Computed values

Ta4Cu3 in P6/mmm was studied in r2SCAN meta-GGA, where its specific surface energy of the easiest face in its most favourable termination equals 1.85 J m-2.
Within r2SCAN+rVV10, BiTh3Te2 in #123 is found to have a specific surface energy of the easiest face in its most favourable termination of 0.87 J m-2.
Within r2SCAN+rVV10, Y3GaC3 in Pmma is found to have a specific surface energy of the easiest face in its most favourable termination of 1.22 J m-2 and an electron work function for the energetically most favorable surface orientation and termination of 3.40 eV.
Zr5CSb3 in #193 was studied in r2SCAN meta-GGA, where its specific surface energy of the easiest face in its most favourable termination equals 0.93 J m-2 and its electron work function for the energetically most favorable surface orientation and termination equals 4.94 eV.
Within r2SCAN+rVV10, MnAl2Si in P42/mnm is found to have a specific surface energy of the easiest face in its most favourable termination of 1.55 J m-2 and an electron work function for the energetically most favorable surface orientation and termination of 4.08 eV.
KPtSn2 in #63 was studied in r2SCAN meta-GGA, where its specific surface energy of the easiest face in its most favourable termination equals 0.22 J m-2 and its electron work function for the energetically most favorable surface orientation and termination equals 2.03 eV.
Gd2Sn2O7 (gadolinium stannate) in #227 was studied in r2SCAN meta-GGA, where its specific surface energy of the easiest face in its most favourable termination equals 1.37 J m-2.
Ti2AlN in #194 was studied in r2SCAN meta-GGA, where its specific surface energy of the easiest face in its most favourable termination equals 1.87 J m-2 and its electron work function for the energetically most favorable surface orientation and termination equals 3.95 eV.
Sc5Sb4S in #139 was studied in r2SCAN meta-GGA, where its specific surface energy of the easiest face in its most favourable termination equals 0.53 J m-2 and its electron work function for the energetically most favorable surface orientation and termination equals 4.10 eV.
Ba2CuO3 in #71 was studied in r2SCAN+rVV10, where its specific surface energy of the easiest face in its most favourable termination equals 0.61 J m-2.
Sc6Al2O in #164 was studied in r2SCAN meta-GGA, where its specific surface energy of the easiest face in its most favourable termination equals 1.30 J m-2 and its electron work function for the energetically most favorable surface orientation and termination equals 3.46 eV.
Within r2SCAN meta-GGA, AlB2 (aluminum diboride) in #191 is found to have a specific surface energy of the easiest face in its most favourable termination of 1.08 J m-2 and an electron work function for the energetically most favorable surface orientation and termination of 4.83 eV.
Within r2SCAN+rVV10, ScPtSi in #62 is found to have a specific surface energy of the easiest face in its most favourable termination of 1.76 J m-2 and an electron work function for the energetically most favorable surface orientation and termination of 3.63 eV.
Fe6AlGe in P4/mmm was studied in r2SCAN meta-GGA, where its specific surface energy of the easiest face in its most favourable termination equals 1.68 J m-2 and its electron work function for the energetically most favorable surface orientation and termination equals 4.22 eV.
GdMgTl2 in #123 was studied in r2SCAN meta-GGA, where its specific surface energy of the easiest face in its most favourable termination equals 0.51 J m-2 and its electron work function for the energetically most favorable surface orientation and termination equals 3.73 eV.
Within r2SCAN+rVV10, TaNb4Se2S2 in C2/m is found to have a specific surface energy of the easiest face in its most favourable termination of 0.67 J m-2 and an electron work function for the energetically most favorable surface orientation and termination of 5.25 eV.